DFT results

Q: What does r2SCAN+rVV10 give for Sn$_{2}$IrO$_{6}$ (P4$_{2}$/mnm)?
A: The volume is 11.6 Å³ per atom.

Q: What does r2SCAN give for CsTe$_{3}$I (P2$_{1}$)?
A: The volume is 46.0 Å³ per atom.

Task: estimate the r2SCAN+U result for TiRu$_{2}$O$_{6}$ (Pnnm).
Answer: calculated density 6.04 g/cc and formation energy with respect to competing phases 43 meV/atom

Q: What does r2SCAN give for In$_{3}$WN$_{5}$ (P2$_{1}$)?
A: The volume is 16.7 Å³ per atom.

Task: estimate the r2SCAN result for SrAlSbO4 (P-1).
Answer: magnetization M 0.00 μB/atom

Q: What does r2SCAN+U+rVV10 give for copper metasilicate (CuSiO$_{3}$) (Pmma)?
A: The E$_{form}$ is -2.15 eV per atom.

Q: What does r2SCAN give for MnIrPt (P4mm)?
A: The calculated density is 17.11 g/cc, the formation energy with respect to competing phases is 102 meV/atom, the atomization energy per atom is 5.75 eV per atom and the N(E$_{F}$) is 0.75 per eV per atom.

Task: estimate the r2SCAN result for Rh2NbAl (P4/mmm).
Answer: calculated density 9.37 g/cc, formation energy with respect to competing phases -6 meV/atom, atomization energy per atom 6.06 eV per atom and N(E$_{F}$) 0.51 per eV per atom

Task: estimate the r2SCAN result for TmSc3O6 (F-43m).
Answer: calculated density 5.25 g/cc and formation energy with respect to competing phases 219 meV/atom

Task: estimate the r2SCAN result for BiOsO$_{4}$ (C2/c).
Answer: magnetization M 0.00 μB/atom

Q: What does r2SCAN give for UNb$_{3}$ (P2$_{1}$/m) (remark: the magnetic order is undecided)?
A: The maximum local moment m$_{max}$ is 0.52 μB, the spontaneous magnetization is 0.02 T, the absolute DOS spin polarization at E$_{F}$ is 1 % and the magnetic energy difference ΔE = E$_{other}$ − E$_{FM}$ (lowest-energy other order) is 0.0 meV per magnetic atom.

Task: estimate the r2SCAN with spin-orbit coupling result for ordered Mg$_{0.5}$Zn$_{0.5}$Sb (P4/nmm).
Answer: E$_{inv}$ (r2SCAN, negative for inverted bands) -0.09 eV

Q: What does r2SCAN give for Sr$_{3}$LaWN$_{5}$ (P2/c)?
A: The E$_{form}$ is -1.21 eV per atom.

Q: What does r2SCAN give for Au$_{2}$GaSi$_{2}$ (P2$_{1}$/m)?
A: The volume is 19.3 Å³ per atom.

Task: estimate the r2SCAN+U result for copper pyrovanadate (Cu$_{2}$V$_{2}$O$_{7}$) (Fdd2).
Answer: spin-spiral energy gain over the lowest collinear state 0.0 meV per magnetic atom, departure from collinearity between the closest mutually rotated neighbouring moments in the spiral 0.00 ° and spin-spiral twist rate q 0 ° per nm

Task: estimate the r2SCAN result for NaSr$_{2}$AsI$_{2}$ (Pmmn).
Answer: magnetization M 0.00 μB/atom